Computed values

AgGa2Al (P3m1, No. 156)
functional: DFT-r2SCAN
occupation n_4d per Ag atom: 9.8
Ag 4d-band center vs. E_F (occupied states): -5.11 eV
occupation n_4s per Ga atom: 1.3
Ga 4s-band center vs. E_F (occupied states): -5.50 eV
occupation n_4p per Ga atom: 2.0
Ga 4p-band center vs. E_F (occupied states): -4.15 eV

CoC6N6H3 (P-31m, No. 162)
functional: DFT-HSE06
theoretical direct band gap: 6.74 eV
theoretical energy gap including spin-orbit interaction: 6.73 eV